Calculated properties

crystal & symmetry & theory & calculated band gap [eV] & expt. \\
\hline
Pb4Sb5AsO18Br2 & P3, trigonal & HSE06+D3 & 2.8 & - \\
Zr2ON2 & Ibca & DD-r²SCANH with spin-orbit coupling & 2.9 & - \\
Zr2As2O9 & Cmcm, orthorhombic & DFT (r2SCAN) & 3.2 & - \\
Fe2MnGe & Cmcm & DFT (r2SCAN) & 0.0 & - \\
K2Ba6CuTa3Nb6O30 & P2/m, monoclinic & hybrid DFT (HSE06) & 2.4 & - \\
GaCrV2O6 & R3, rhombohedral & hybrid DFT (HSE06) & 3.0 & - \\
Ge5Si & Cmc2_1, orthorhombic & hybrid DFT (HSE06) & 0.6 & - \\
HfTi5C4N2 & P3m1, trigonal & DFT (r2SCAN) & 0.0 & - \\
MgZnO2 & Pna2_1, orthorhombic & DFT (r2SCAN) & 2.7 & Mg0.5Zn0.5O (alloy): band gap = 4.5 eV (film) \\
InSn2Se2Br & P2_1/m, monoclinic & hybrid DFT (HSE06) & 0.7 & - \\
CaMgPCl & P-3m1, trigonal & hybrid DFT (HSE06) & 2.9 & - \\
Sc6Ge2CSe3 & C2/m, monoclinic & DFT (r2SCAN) & 0.0 & - \\
Ni4Zn3Ge & C2/m & DFT (r2SCAN) & 0.0 & - \\
Ca15PoS14 & P-3m1, trigonal & hybrid DFT (HSE06) & 0.9 & - \\
LaTaO4 & Pbcn, orthorhombic & DFT (r2SCAN) & 5.0 & - \\
Mo2SbAs3Te4 & P3m1 & HSE06+D3 & 0.0 & - \\